Computed values

Task: estimate the DFT (r2SCAN) result for Nb8LuGd7O32 (space group C2, no. 5).
Answer: K0 146 GPa